Calculated properties

With GGA-PBEsol, we obtain for Ni3RhPt2 (P3m1, #156) a density of states within about 0.2 eV of the Fermi level of 1.743 states/eV per atom, a spin polarisation near the Fermi level of -49.59 % and a largest spin moment on one atom of 0.822 μB.
Calculations on ordered Hf0.75Zr0.25O2 (I-42m, #121) with GGA-PBEsol yield a lowest optical phonon at the zone centre (negative if imaginary) of 66.71 cm⁻¹, a mean electronic relative permittivity of 5.282, a long-wavelength refractive index (mean over directions) of 2.298 and a birefringence (extraordinary less ordinary index) of -0.116.
Calculations on ordered Sn0.5Ge0.5Se0.25Te0.75 (Cmmm, #65) with r²SCAN yield a lattice constant a of 8.586 Å, a lattice constant b of 12.26 Å, a lattice constant c of 4.295 Å, a density of 6.201 g/cm³ and a mean distance to the nearest neighbour of 3.006 Å.
With MACE-MPA-0 (machine-learned potential), we obtain for Ba5Hf4Se13 (I4/mmm, #139) (remark: without LO-TO splitting) a top optical phonon of 213 cm⁻¹.
Calculations on PdPt2NiGe2 (P3m1, #156) (under 4.5 GPa pressure) with r²SCAN yield a volume of 14.7 Å³ per atom.
With r²SCAN, we obtain for Sc5PtAg4 (P4/mmm, #123) an elastic constant C44 of 47.62 GPa, a Poisson's ratio (Hill average) of 0.323, a longitudinal speed of sound in a polycrystal of 4.545 km/s, a transverse speed of sound in a polycrystal of 2.322 km/s and an elastic Debye temperature of 288.1 K.
Calculations on CdMnTe2 (Cm, #8) (ε_biax = -1% in the (001) plane) with r²SCAN yield a volume of 33.0 Å³ per atom.
With LDA, we obtain for LaCuGa (P63/mmc, #194) an energy of formation of -0.40 eV per atom.
With r2SCAN-L, we obtain for TiAu2Al (P4/mmm, #123) a calculated band gap of 0.00 eV.
With SOGGA, we obtain for CdSn3Se4 (R-3m, #166) (R3m ordered phase, 12% dissimilar pairs) (remark: doubtful: it includes the strain energy of another functional's geometry) an energy of formation of -0.44 eV per atom.
Calculations on PbZnTe2 (R3m, #160) (ε_biax = -2% in the (0001) plane) with DD-r2SCANH yield a calculated band gap of 1.40 eV.
With LDA, we obtain for CoNi3Al2 (P4mm) (remark: doubtful: it includes the strain energy of another functional's geometry) an energy of formation of -0.40 eV per atom.
Calculations on Li3AgI4 (Amm2) with GGA-PBEsol yield a transverse speed of sound in a polycrystal of 1.106 km/s and an elastic Debye temperature of 116.9 K.
Calculations on Ta4Pt5Pd (P4/mmm) (+3% uniaxial strain along [100]) with HISS+SOC yield a density of states within about 0.2 eV of the Fermi level of 0.503 states/eV per atom.
With r²SCAN, we obtain for Rb2NaFeBr6 (Fm-3m, #225) (with the lattice vectors of Cs2NaFeBr6) a net moment of 0.50 μB per atom.
Calculations on cubic TiC with PET-OMat-S (machine-learned potential) (remark: without LO-TO splitting) yield a top optical phonon of 467 cm⁻¹.
With r²SCAN, we obtain for ordered GaP0.4As0.2Sb0.4 (I-4m2, #119) (ε_biax = -1% in the (001) plane) a lattice constant a of 4.038 Å, a lattice constant c of 29.06 Å, a density of 5.110 g/cm³, a mean distance to the nearest neighbour of 2.466 Å, a shortest distance from Sb to its first shell of neighbours of 2.585 Å and a longest distance from Sb to its first shell of neighbours of 2.593 Å.
Calculations on FeCoNi2 (I4/mmm, #139) (ε_biax = +1.2% in the (001) plane) with EAM (force field) yield a volume of 11.2 Å³ per atom.
Calculations on CsTlIn2ICl3 (P1) (P1 order with 45% unlike pairs) with LAK (remark: doubtful: it includes the strain energy of another functional's geometry) yield an energy of formation of -1.40 eV per atom.
With PET-MAD-S 1.6 (machine-learned potential), we obtain for Nb2VAu2 (I4/mmm, #139) a shear modulus (Hill average) of 42.32 GPa, a Young's modulus (Hill average) of 116.4 GPa, an elastic constant C11 of 200.4 GPa, an elastic constant C12 of 136.5 GPa, an elastic constant C13 of 132.1 GPa and an elastic constant C33 of 202.2 GPa.
Calculations on WTeO6 (P6/mmm, #191) (ε_biax = +2.4% in the (11-20) plane, all other strains zero) with PET-OMat-S (machine-learned potential) yield an energy relative to the unstrained cell of 20.51 meV/atom and a mean in-plane stress, positive in tension of 8.414 GPa.
With HSE, we obtain for FeIn3 (P42/mnm, #136) (remark: doubtful: a missing or small moment may come from starting with too little spin, or none) a calculated band gap of 0.51 eV.
Calculations on YLu2TaO7 (Cmcm) (+2.25% biaxial strain in the (001) plane) with SevenNet-0 (machine-learned potential) yield a volume of 13.3 Å³ per atom.
With optB88-vdW, we obtain for TaVSSe3 (P3m1) (on the lattice of TaSnSSe3) a density of states within about 0.2 eV of the Fermi level of 0.736 states/eV per atom, a spin polarisation near the Fermi level of 43.30 % and a largest spin moment on one atom of 1.442 μB.